First-principles data

The reaction SiH2I2 → SiH2I* + I* on amorphous Si3N4 surface with 4.3 NH2 nm⁻² and 4.3 NH nm⁻² (1.16 nm² supercell) was studied in optB88-vdW//r2SCAN+rVV10 (remark: not checked against measurements; its edge-sharing tetrahedra may be unusually reactive; one patch of a glass that a learned potential made; the slab has a lower form), where its reaction energy (from the separated reactants to the adsorbed products) equals -1.01 eV.
Within optB88-vdW//rev-vdW-DF2, the surface reaction BH2_ads → BH_ads + H_ads on single-crystal Cu(111) (remark: not checked against measurements) is found to have a reaction energy (each species adsorbed separately) of 0.29 eV.